According to rMS-RPBEl, WTaSe3S [Pm, no. 6] has a density of states within about 0.2 eV of the Fermi level of 0.479 states/eV per atom.
At the r2SCAN level, TaMo3 [P2/m] shows a calculated band gap of 0.00 eV.
At the HSE06 level, MnFr2I4Cl2 [I4/mmm, no. 139] (remark: doubtful: the cell and its end members may not have kept one structure) shows an energy of mixing from Fr2MnCl6 and Fr2MnI6 in the Fm-3m structure of 7.794 meV/atom.
At the vdW-DF level, ZnCu2GeSe3Te [Cm, no. 8] (cell parameters taken from Cu2CdGeSe3Te) shows a calculated band gap of 0.00 eV.